[DFT (r2SCAN)] CsNa2Be6(BO3)5 (C2): mean on site force constant (Cs) = 22 N/m, mean on site force constant (Na) = 48 N/m, mean on site force constant (Be) = 283 N/m, mean on site force constant (B) = 668 N/m, mean on site force constant (O) = 394 N/m